{"formula": "N diffusion along the bcc-Mo Σ13 (510)[001] symmetrical tilt grain boundary", "xc": "RPBE", "remark": "the same calculation in r2SCAN missed its lab check", "segregation energy relative to the most stable site in bulk Mo (negative = favourable) [eV]": -1.79}